DFT results

A (010) thin film of BeZnTe₂ (about 8 Å thick ({11-20} on the underlying hexagonal axes), with Se for the outermost Te) was studied in mBEEF, where its IP equals 6.01 eV. Neutral V(Pt) (site 2 of 2) in MgScPt₄Si₂ in Amm2 (24-atom cell, from the pure elements) was studied in HSE06 hybrid DFT (remark: doubtful: it includes the strain energy of another functional's geometry), where its defect formation enthalpy ΔHf equals 2.47 eV.